## B3Al2P5 in Cm, monoclinic, aluminum-site zinc (site 1 of 2), 1 out of 6
DFT-LDA results
theoretical highest occupied to lowest unoccupied eigenvalue gap: 0.000 eV